Computed values

As1 B2 In1 P2 in P3m1; PET-OMat-S (machine-learned potential); ΔE$_f$: 0.11 eV/atom
Al4 Ir1 Rh3 in Im-3m; DFT-PBE; ΔE$_f$: -1.03 eV/atom
InAuPdCu in P3m1; SevenNet-0 (machine-learned potential); ΔE$_f$: -0.09 eV/atom
antifluorite Li2Se in Fm-3m; PET-OMat-S (machine-learned potential); ΔE$_f$: -1.27 eV/atom [observed: formation enthalpy = -401.8 kJ/mol]
B11 TiAu in P4/nmm; DFT-r2SCAN; ΔE$_f$: -0.48 eV/atom
AlBPSb in P3m1; DFT-PBEsol; ΔE$_f$: -0.06 eV/atom
hexagonal molybdenum monophosphide; DFT-PBEsol; ΔE$_f$: -0.76 eV/atom
C3 Ti2 Zr1 in P-3m1; SevenNet-0 (machine-learned potential); ΔE$_f$: -0.84 eV/atom
C1 N2 Ta2 V1 in P3m1; DFT-PBEsol; ΔE$_f$: -0.95 eV/atom
tantalum diarsenide in I4/mmm; DFT-r2SCAN (remark: doubtful: it includes the strain energy of another functional's geometry); ΔE$_f$: -0.23 eV/atom
B3N2As in I-4m2; PET-OMAD-S (machine-learned potential); ΔE$_f$: -0.34 eV/atom
layered LiRhO$_2$ in R-3m; DFT-r2SCAN; ΔE$_f$: -1.47 eV/atom